DFT results

Task: estimate the r2SCAN meta-GGA result for BaHfH6 (R-3m, No. 166) (at 6 GPa).
Answer: calculated band gap 0.00 eV

Task: estimate the HSE06 hybrid DFT result for RbSn2AsBr2 (P-6m2, No. 187) (+2.25% shear strain between [1-100] and [11-20]) (remark: doubtful: the step to a band edge, which was taken from another method's bands, may not hold here).
Answer: calculated band gap 0.00 eV

Q: What does MACE-MPA-0 (machine-learned potential) give for Mg2ScTaO6 (Pmm2, No. 25)?
A: The volume is 14.0 Å³/atom.

Task: estimate the PBE+U result for MgFe11O16 (Pmm2).
Answer: net magnetic moment 0.14 μB/atom